{"formula": "initially bare GaN(10-10), after adsorbing 6.1 Cl per nm²", "case": "0.99 nm² cell", "xc": "RPBE//r2SCAN+rVV10", "remark": "a rebuilt layer, which a real surface needn't reach", "shift of the vacuum level from the unmodified surface (against the potential deep in the slab) [eV]": 1.26}
{"formula": "initially bare tetragonal SrTiO3(001), TiO2-ended, after adsorbing 7.4 HF per nm²", "case": "1.21 nm² cell", "xc": "HSE06//r2SCAN+rVV10", "remark": "a rebuilt layer, which a real surface needn't reach", "shift of the vacuum level from the unmodified surface (against the potential deep in the slab) [eV]": 0.15}
{"formula": "hydroxylated α-Al2O3(0001) at 15.3 bridging OH per 100 Å², after replacing 5.1 OH per 100 Å² by Br", "case": "surface unit cell of 1.37 nm²", "xc": "rev-vdW-DF2//r2SCAN+rVV10", "remark": "a rebuilt layer, which a real surface needn't reach", "shift of the vacuum level from the unmodified surface (against the potential deep in the slab) [eV]": 2.66}
{"formula": "bare buckled-dimer Ge(100), p(2×2) cell, following sulfur adsorption to 6.3 × 10¹⁴ cm⁻²", "case": "surface unit cell of 1.28 nm²", "xc": "r2SCAN+rVV10", "remark": "a rebuilt layer, which a real surface needn't reach; this method missed its lab check on level shifts", "shift of the vacuum level from the unmodified surface (against the potential deep in the slab) [eV]": 0.79}
{"formula": "hydroxylated rutile SnO2(110) with 4.7 terminal and 4.7 bridging OH per nm², after replacement of 9.3 OH per nm² by Br", "case": "surface unit cell of 1.29 nm²", "xc": "RPBE//r2SCAN+rVV10", "remark": "sensitive to the slab's thickness", "shift of the vacuum level from the unmodified surface (against the potential deep in the slab) [eV]": 0.29}
{"formula": "3.9 HF nm⁻² on initially bare Si(111) with the (2×2) adatom–rest-atom reconstruction", "case": "surface unit cell of 1.53 nm²", "xc": "r2SCAN+rVV10", "remark": "a rebuilt layer, which a real surface needn't reach; this method missed its lab check on level shifts", "shift of the vacuum level from the unmodified surface (against the potential deep in the slab) [eV]": 0.50}
{"formula": "HCl-treated TiO2 anatase (101) (bare before treatment, 7.8 HCl/nm² adsorbed)", "case": "surface unit cell of 1.16 nm²", "xc": "RPBE//r2SCAN+rVV10", "remark": "a rebuilt layer, which a real surface needn't reach", "shift of the vacuum level from the unmodified surface (against the potential deep in the slab) [eV]": 0.96}
{"formula": "AlN(0001) at θ(F) = 0.75 ML with respect to top-layer Al, with 6.0 × 10¹⁴ HF cm⁻² adsorbed", "case": "surface unit cell of 1.00 nm²", "xc": "HSE06//r2SCAN+rVV10", "remark": "a rebuilt layer, which a real surface needn't reach; the polar slab has an unscreened field", "shift of the vacuum level from the unmodified surface (against the potential deep in the slab) [eV]": -0.23}
{"formula": "a rearranged form of bare β-Si3N4(0001), after adsorbing 4.7 HF per nm²", "case": "1.50 nm² cell", "xc": "rev-vdW-DF2//r2SCAN+rVV10", "remark": "a rebuilt layer, which a real surface needn't reach", "shift of the vacuum level from the unmodified surface (against the potential deep in the slab) [eV]": -0.27}
{"formula": "initially adsorbate-free monoclinic ZrO2(001) (restructured, HF uptake of 5.6 molecules nm⁻²)", "case": "surface unit cell of 1.07 nm²", "xc": "RPBE//r2SCAN+rVV10", "remark": "a rebuilt layer, which a real surface needn't reach", "shift of the vacuum level from the unmodified surface (against the potential deep in the slab) [eV]": -0.61}
{"formula": "restructured α-cristobalite-phase SiO2(101) with NH2 present, after adsorbing 0.6 HF per square nanometre", "case": "surface unit cell of 1.63 nm²", "xc": "RPBE//r2SCAN+rVV10", "remark": "the surface is metastable, as it has a lower form", "shift of the vacuum level from the unmodified surface (against the potential deep in the slab) [eV]": 0.18}
{"formula": "initially bare rutile GeO2(110) surface at HBr coverage of 1.9 nm⁻²", "case": "surface unit cell of 1.07 nm²", "xc": "r2SCAN+rVV10", "remark": "sensitive to the slab's thickness", "shift of the vacuum level from the unmodified surface (against the potential deep in the slab) [eV]": -0.24}
{"formula": "diamond(111), with one H on each top C atom, after adsorbing 9.1 O per nm²", "case": "surface unit cell of 0.88 nm²", "xc": "HSE06//r2SCAN+rVV10", "remark": "r2SCAN+rVV10 missed its lab check on level shifts", "shift of the vacuum level from the unmodified surface (against the potential deep in the slab) [eV]": 1.32}
{"formula": "initially bare monoclinic HfO2(-111), after adsorbing 5.3 HBr per nm²", "case": "1.31 nm² cell", "xc": "HSE06//r2SCAN+rVV10", "remark": "a rebuilt layer, which a real surface needn't reach", "shift of the vacuum level from the unmodified surface (against the potential deep in the slab) [eV]": 0.97}
{"formula": "bixbyite Y2O3(111) with 4.6 O nm⁻² substituted by S, starting from the clean surface", "case": "surface unit cell of 1.94 nm²", "xc": "r2SCAN+rVV10", "remark": "a rebuilt layer, which a real surface needn't reach", "shift of the vacuum level from the unmodified surface (against the potential deep in the slab) [eV]": 1.90}
{"formula": "formerly bare Cu2O(111) after exchanging 0.8 O per nm² for Cl at 2 Cl per O", "case": "surface unit cell of 1.24 nm²", "xc": "HSE06//r2SCAN+rVV10", "remark": "a rebuilt layer, which a real surface needn't reach", "shift of the vacuum level from the unmodified surface (against the potential deep in the slab) [eV]": 0.31}
{"formula": "monolayer MoS2 with 1.4 S per nm² replaced by F", "case": "surface unit cell of 1.40 nm²", "xc": "RPBE//r2SCAN+rVV10", "shift of the vacuum level from the unmodified surface (against the potential deep in the slab) [eV]": 0.04}
{"formula": "initially bare monoclinic WO3(001), after adsorbing 0.9 HBr per nm²", "case": "1.08 nm² cell", "xc": "RPBE//r2SCAN+rVV10", "shift of the vacuum level from the unmodified surface (against the potential deep in the slab) [eV]": 0.19}
{"formula": "HCl/GaAs(110) (2.2 molecules nm⁻² adsorbed on the clean surface)", "case": "surface unit cell of 1.35 nm²", "xc": "r2SCAN+rVV10", "remark": "this method missed its lab check on level shifts", "shift of the vacuum level from the unmodified surface (against the potential deep in the slab) [eV]": 0.63}
{"formula": "initially clean, unterminated 4H-SiC(11-20) after adsorbing 7.5 nm⁻² of Br", "case": "surface unit cell of 1.07 nm²", "xc": "RPBE//r2SCAN+rVV10", "remark": "r2SCAN+rVV10 missed its lab check on level shifts", "shift of the vacuum level from the unmodified surface (against the potential deep in the slab) [eV]": 0.40}